DFT results

The etch step (*O)SiF3 + HF(g) + H2O(g) → *OH + H2O(g) + SiF4(g) (HF breaking the last Si-O back bond, with H2O as the proton's relay; once the site has reacted with 2 HF) on amorphous SiO$_2$ with a surface concentration of 1.4 free –OH sites/nm² (initial coordination shell of the reacting Si: 3 F at 1.56, 1.57 and 1.58 Å plus 1 O at 1.59 Å, scissile bond 1.59 Å, supercell area 1.45 nm²) was studied in transition-state theory on r2SCAN+rVV10 (remark: this method missed its lab check on barriers; one patch of a glass that a learned potential made; one site of one small amorphous model; the products lie above the transition state; the surface is metastable, as it has a lower form), where its log10 of the elementary-step rate constant in s⁻¹ from the adsorbed state at T = 25 °C equals 5.1, its log10 of the elementary-step rate constant in s⁻¹ from the adsorbed state at T = 250 °C equals 7.6 and its log10 of the elementary-step rate constant in s⁻¹ from the adsorbed state at T = 600 °C equals 8.9.